First-principles data

With r²SCAN with spin–orbit coupling, we obtain for HgZnGeS4 (I-4, No. 82) a valence spin splitting of 33 meV and a conduction spin splitting of 0.00 meV.